Task: estimate the r2SCAN+rVV10 result for Pb/Ta co-substituted anatase TiO2 with 1 Pb and 2 Ta on the Ti sublattice per 16 f.u. (lowest arrangement found, stress-free, space group P1, the ideal anatase cell's axes a ≤ b) (remark: not checked against measurements; the cell is polar, so this may be a frozen ferroelectric's response; includes local shifts around the defects).
Answer: polarization estimated from nominal ionic charges 3.7 μC/cm²

Q: What does harmonic transition-state theory on optB88-vdW//rev-vdW-DF2 give for the elementary step CH3C(O)2CHC(CH)O* + O* → CH3C(O)2CHC(C)O* + OH* on Rh(100) (remark: the same calculation in rev-vdW-DF2 missed its lab check on barriers)?
A: The common logarithm of the rate constant of the forward reaction in s⁻¹ per site, at 200 °C and unit coverages is 2.1, the common logarithm of the rate constant of the forward reaction in s⁻¹ per site, at 300 °C and unit coverages is 4.0, the common logarithm of the rate constant of the forward reaction in s⁻¹ per site, at 400 °C and unit coverages is 5.3 and the log10 of the reverse rate constant in s⁻¹ at 300 °C, per site at unit coverages is 3.4.

Q: What does harmonic transition-state theory on optB88-vdW//rev-vdW-DF2 give for the reaction AlH(CH3)2* → Al(CH3)2* + H* on Al-terminated θ-CuAl2(001) precovered with 2.2 dmap per nm² (1.83 nm² cell, dmap: 1-dimethylamino-2-propoxide) (remark: the same calculation in rev-vdW-DF2 missed its lab check on clean surfaces' barriers; the surface itself rearranges)?
A: The log10 of the reverse rate constant in s⁻¹ at 300 °C, per site at unit coverages is 9.5 and the log10(reaction probability per collision from the gas) at 300 °C, site blocking by the layer ignored is 0.0.

Task: estimate the HSE06 ΔSCF on r2SCAN+rVV10 geometries result for a surface As atom (bonded to 2 Ga, and to O of the adsorbate; 0.1 Å above the adsorbate-free surface's top heavy atom) beside reacted H2O2 (split into H2O (on Ga) and O (on As and Ga)) on bare GaAs(110) (coverage 0.74 per nm²) (remark: its lab check passed, but had no case like this; its calibration, in a metal, may not carry over; other products may be lower).
Answer: EB(As 3d5/2) (adsorbate-free surface E_vac = 0, calibrated to one experimental line) 46.26 eV